First-principles data

- B7N5P2 in R3m: SevenNet-0 (machine-learned potential) formation enthalpy -0.60 eV per atom
- Ta2O5 in C2/m, -2.25% biaxial strain in the (010) plane: DFT-HSE06 CBM effective mass 0.67 m_0
- triclinic C<sub>12</sub>H<sub>8</sub>N<sub>2</sub>O<sub>4</sub> in P-1, no. 2, under 1 GPa pressure: DFT (LDA) CBM effective mass 0.91 m_0
- Mg2Cu2BiSb in P-4m2: DFT-PBEsol lowest zone-center optical phonon frequency (negative if imaginary) 51.27 cm^-1
- hexagonal Pd<sub>2</sub>Ni<sub>7</sub> in P-62m, no. 189: DFT-PBEsol V/N 11.6 Å³/atom
- orthorhombic RhTa in Pmma, no. 51: SevenNet-l3i5 (machine-learned potential) polycrystalline shear modulus in the Voigt-Reuss-Hill approximation 37.41 GPa, polycrystalline Young's modulus (Hill) 106.6 GPa, maximum zone-centre phonon frequency ω<sub>max</sub> of the modelled cell 190.6 cm^-1, Poisson's ratio (Voigt–Reuss–Hill average) 0.425, aggregate compressional wave velocity V<sub>P</sub> 4.426 km/s, v<sub>t</sub> (polycrystal) 1.598 km/s
- trigonal PbB<sub>2</sub>O<sub>3</sub>F<sub>2</sub> in P31m, no. 157: rev-vdW-DF2 formation enthalpy -2.55 eV per atom
- rhombohedral ordered CdS<sub>0.2</sub>Se<sub>0.2</sub>Te<sub>0.6</sub> in R3m, no. 160, biaxial ε<sub>∥</sub> = +1.5%, (0001) plane: PET-OMat-S (machine-learned potential) V/N 33.5 Å³/atom
- monoclinic benzene (C<sub>6</sub>H<sub>6</sub>): optB88-vdW CBM effective mass 1.56 m_0
- L12 Co<sub>3</sub>Pt, under biaxial strain of -2.4% in the (110) plane, other dimensions fixed: DFT-r2SCAN mean density of states in a window of roughly ±0.2 eV centred on E<sub>F</sub> 0.838 states/eV per atom, average Fermi velocity 3.649 10⁵ m/s, spin polarization around the Fermi energy -68.24 %, highest spin moment of any atom 2.007 μ_B
- rocksalt lutetium bismuthide in Fm-3m, no. 225, -0.5% strain applied along the [001] axis: DFT-PBEsol V/N 28.7 Å³/atom
- YInC3N6 in Cm: DD-PBE0 computed direct band gap 3.479 eV, median energy of optical transitions 8.306 eV
- trigonal Sn<sub>6</sub>AgNi in P3, no. 143: DFT-r2SCAN calculated density 7.521 g/cm3, average nearest-neighbour interatomic distance 2.609 Å, unit-cell parameter a 6.433 Å, c-axis lattice parameter 16.24 Å
- monoclinic Ga<sub>4</sub>In<sub>2</sub>PSb<sub>5</sub> in Cm, no. 8: PET-OMat-S (machine-learned potential) compression modulus 44 GPa
- PbFI, nanosheet: evGW0@r2SCAN computed direct band gap 4.632 eV
- orthorhombic CIN in Pmmn, no. 59: HSE06+D3(BJ) computed direct band gap 4.928 eV
- rhombohedral Sn<sub>2</sub>Pt<sub>2</sub>Mg<sub>3</sub> in R-3m, no. 166: PET-OMat-S (machine-learned potential) formation enthalpy -0.55 eV per atom
- cubic FeBe<sub>5</sub> in F-43m, no. 216, +1.5% strain applied along the [001] axis: DFT (LDA) mean density of states in a window of roughly ±0.2 eV centred on E<sub>F</sub> 0.557 states/eV per atom, spin polarization around the Fermi energy -39.58 %, highest spin moment of any atom 1.037 μ_B, magnetocrystalline anisotropy per atom (positive favours an easy axis over an easy plane) 0.001 meV atom⁻¹, K<sub>MCA</sub> (> 0 for an easy axis) 0.028 MJ/m³, orbital part of the moment on the most strongly magnetic element 0.105 μ_B
- anatase titanium dioxide in I4<sub>1</sub>/amd, no. 141, shear strain of +3.38% between the [001] and [100] directions: GLLB-SC directional harmonic mean hole mass ⟨1/m<sub>h</sub>*⟩⁻¹ 1.754 m_0 [lab value: unstrained TiO2 (anatase, I41/amd): hole mass 0.8 m_e (298 K)]
- monoclinic Si<sub>2</sub>H<sub>2</sub>Cl<sub>4</sub> in P2<sub>1</sub>/c, no. 14, under 4 GPa pressure: LDA (VWN) computed direct band gap 4.130 eV
- tetragonal Sn<sub>2</sub>MgCaP<sub>4</sub> in I-4, no. 82: DD-RSH-CAM computed direct band gap 1.940 eV
- tetragonal CdAgSbS<sub>4</sub> in I-4, no. 82: DFT-r2SCAN V/N 26.8 Å³/atom
- monoclinic CCl<sub>3</sub>F<sub>3</sub>Ge in C2/m, no. 12: HSE06+D3 V/N 22.9 Å³/atom
- tetragonal Ga<sub>2</sub>AuPSe<sub>2</sub> in I-4m2, no. 119: TASK CBM effective mass 0.08 m_0